DFT results

Ag<sub>2</sub>Mg<sub>3</sub>Te<sub>4</sub> [P-43m, No. 215]
functional: PBE+D3(BJ)
electron effective mass: 0.10 mₑ

Li2PtF6 [P42/mnm], +3% biaxial strain in the (001) plane, other dimensions held
functional: mBJ
remark: doubtful
electron effective mass: 3.36 mₑ

ordered W<sub>0.5</sub>Mo<sub>0.5</sub>Te<sub>2</sub> [P-6m2, No. 187]
functional: rev-vdW-DF2
electron effective mass: 0.46 mₑ

ordered AlTa<sub>0.5</sub>Nb<sub>0.5</sub>N<sub>2</sub>O [P1, No. 1], -0.8% uniaxial strain along [100]
functional: PBE
electron effective mass: 3.30 mₑ

θ-aluminium oxide, -3% biaxial strain in the (001) plane, other dimensions held
functional: PBE+D3
electron effective mass: 0.41 mₑ

ordered Hf<sub>0.5</sub>Zr<sub>0.5</sub>SnO<sub>4</sub> [P422, No. 89]
functional: PBEsol
electron effective mass: 0.44 mₑ

ordered PbHf<sub>0.5</sub>Zr<sub>0.5</sub>O<sub>3</sub> [P4/mmm, No. 123]
functional: r2SCAN
remark: doubtful
electron effective mass: 0.29 mₑ

ordered W<sub>0.5</sub>Mo<sub>0.5</sub>S<sub>1.75</sub>Se<sub>0.25</sub> [P3m1, No. 156], -1.5% biaxial strain in the (0001) plane, other dimensions held
functional: GFN1-xTB (tight binding)
electron effective mass: 1.18 mₑ